KPtAu3C6N6 [P312] was studied in r²SCAN+rVV10 (remark: doubtful: a missing or small moment may come from starting with too little spin, or none), where its density of states N(E) averaged over approximately EF ± 0.4 eV equals 0.331 states/eV per atom.
Within rVV10, NbSTe [Cm] (at 6 GPa) (remark: doubtful: the average over energy may be far from the value at the Fermi level itself, and can even change the other way) is found to have a density of states N(E) averaged over approximately EF ± 0.4 eV of 0.725 states/eV per atom.
Within MS-B86bl, Mg2VPN4 [Fmm2] is found to have a density of states N(E) averaged over approximately EF ± 0.4 eV of 0.193 states/eV per atom and a largest local spin magnetic moment μ_spin of 1.649 μ_B.
Within BEEF-vdW, HfTi2Fe3Rh3Ga3 [Imm2] is found to have a density of states N(E) averaged over approximately EF ± 0.4 eV of 0.301 states/eV per atom.
Cd2SnGeP3As [Pm] was studied in OFR2, where its density of states N(E) averaged over approximately EF ± 0.4 eV equals 0.178 states/eV per atom.
HfRuGe [Ima2] was studied in PBEsol, where its density of states N(E) averaged over approximately EF ± 0.4 eV equals 0.378 states/eV per atom and its energy per atom referenced to the P-62m structure equals -14.32 meV/atom.
Ag12In3Sn [P4/mmm] was studied in HSE06, where its density of states N(E) averaged over approximately EF ± 0.4 eV equals 0.255 states/eV per atom.
Within PBEsol, Gd6TaO12 [R-3] is found to have a density of states N(E) averaged over approximately EF ± 0.4 eV of 0.260 states/eV per atom, a DOS spin polarization near EF of 94.36 % and a largest local spin magnetic moment μ_spin of 6.738 μ_B.
Within r²SCAN, Zr2Si5C4Ge3 [R3m] (under 1 GPa) is found to have a density of states N(E) averaged over approximately EF ± 0.4 eV of 0.271 states/eV per atom.
Within r²SCAN, La2Pt8P [Amm2] (uniaxial [100] strain of +1.6%) is found to have a density of states N(E) averaged over approximately EF ± 0.4 eV of 0.438 states/eV per atom, an energy relative to the unstrained structure of 2.887 meV/atom and a uniaxial normal stress (compression negative) of 3.106 GPa.
Co13Sn3 [Pm-3m] was studied in PBEsol, where its density of states N(E) averaged over approximately EF ± 0.4 eV equals 1.530 states/eV per atom, its DOS spin polarization near EF equals -70.29 % and its largest local spin magnetic moment μ_spin equals 1.839 μ_B.
Within PBEsol, MgCd2Y3Au2Ag [Ama2] is found to have a density of states N(E) averaged over approximately EF ± 0.4 eV of 0.670 states/eV per atom and an energy measured from that of the Amm2 ordering with an unlike-pair fraction of 67% of 2.735 meV/atom.